| crystal | space group | theory | remark | energy of mixing from CrNbO4 and CrTaO4 in the I-4m2 structure [meV/atom] |
|---|---|---|---|---|
| ordered CrTa0.5Nb0.5O4 | C222 | r2SCAN | doubtful: it includes the strain energy of another functional's geometry | 0.272 |